Calculations on Zr4HfAlN6 [C2/m] (-0.5% (001) biaxial strain) with HSE06 hybrid DFT yield a calculated energy band gap of 0.0 eV.
With DFT (PBEsol), we obtain for FeCo5Al4 [P4/mmm] (external pressure of 10 GPa) a calculated energy band gap of 0.0 eV.
Calculations on C12H10CuN12 [P-1] (-1.5% biaxial strain in the (001) plane) with HSE06+D3(BJ) yield a calculated energy band gap of 3.7 eV.
Calculations on InB4PSb4 [I-4] with r2SCAN0 yield a calculated energy band gap of 2.0 eV.